First-principles data

1. nitrogen vacancy with an added oxygen atom near the interface of Si3N4 deposited on the polar faces of Al0.25Ga0.75N, 3.9 Å into Al0.25Ga0.75N from its metal-face (0001) plane, which forms interface 1 with Si3N4: HISS (remark: one site in one model; the same calculation in HSE06 missed its lab check) ε(+1/-1) − E_VBM, Al0.25Ga0.75N 4.37 eV
2. V_Al defect in the interface region of Al2O3 on Al0.25Ga0.75N(0001), Al0.25Ga0.75N side of interface 1, the Ga-face (0001) of Al0.25Ga0.75N facing Al2O3, 0.8 Å in, 3 N and 1 O neighbours: DFT-HSE06 (remark: one site in one model; a metastable level; includes a wider rearrangement of the stack; not converged with the cell's size; this method missed its lab check) ε(+2/-1) − E_VBM, Al0.25Ga0.75N 1.80 eV
3. an N dangling bond (backed by three Ga) with added F near the interface of SiO2 on the polar faces of Al0.25Ga0.75N, 1.1 Å into the Al0.25Ga0.75N from interface 2, the N face, (000-1), of Al0.25Ga0.75N against SiO2: HISS (remark: one site in one model; a metastable level in HSE06; a lower structure may be missing; the carrier is trapped on other atoms nearby; the same calculation in HSE06 missed its lab check) ε(+2/+1) − E_VBM, Al0.25Ga0.75N 0.05 eV, ε(+1/0) − E_VBM, Al0.25Ga0.75N 1.11 eV